| compound | symmetry | theory | total magnetic moment per atom [μ_B/atom] |
|---|---|---|---|
| orthorhombic LiSc₂O₃ | Cmmm | r2SCAN | 0.0 |
| Ta2NiS6 | C2/m | r²SCAN+rVV10 | 0.0 |
| monoclinic Sr₄Zr₄O₁₁ | Pm | r2SCAN | 0.0 |
| Hf2Ta2VAlC4 | P63/mmc | r2SCAN | 0.0 |